Computed values

AlSi2ON3 (space group P21/m)
functional: r²SCAN
incompressibility: 218 GPa

rock-salt TaC (space group Fm-3m)
functional: Eliashberg theory (on r²SCAN's linear response, with PBEsol's spin-orbit correction)
ξ0 (clean limit, r2SCAN + any SOC correction): 54 nm
electron–phonon coupling constant times mean square phonon energy (r2SCAN, including any spin–orbit correction): 1249 meV²
logarithmically averaged phonon energy ħω_log: 19.5 meV